DFT results

When Ag substituting for Mo in MoP2 in Cmc21 (1 in 12) is calculated with r2SCAN+SOC (remark: doubtful: it includes the strain energy of another functional's geometry), the substitutional energy is 4.1 eV.
We ran PBEsol on Mg3Zn3Se5O in R32 and found that its ΔH_f is -0.9 eV per atom.
When a neutral Pb interstitial in Pb6SSe4Te in P1 (36-atom cell) is calculated with HSE06, the theoretical largest gap near E_F is 0.377 eV and the theoretical E_gap (HOMO-LUMO) is 0.377 eV.
We ran BEEF-vdW on the (100) surface of Mo5Ag in C2/m (7.7 Å film) (remark: doubtful: it includes the strain energy of another functional's geometry) and found that its E_surf is 2.5 J/m2.
We ran HSE12s on a (110) slab of CdSn₄Te₅ in I4, No. 79 (t_film = 20.9 Å) and found that its theoretical smallest direct gap is 0.749 eV.
When a (110) slab of Cs₂HfCl₄Br₂ in C2/m, No. 12 (t_film = 12.7 Å) is calculated with revTPSS (remark: doubtful: it includes the strain energy of another functional's geometry), the E_surf is 0.1 J/m2.
When V_Al (q = 0) (site 1 of 3) in Sr₂CaAl₉ in R3̄m, No. 166 (48-atom simulation cell, with respect to the elemental phases) is calculated with BLYP (remark: doubtful: it includes the strain energy of another functional's geometry), the formation enthalpy is 0.7 eV.
When Ag₂IrCu₂₁ in P2/m, No. 10 is calculated with PET-MAD-S 1.6 (machine-learned potential), the ΔH_f is 0.1 eV per atom.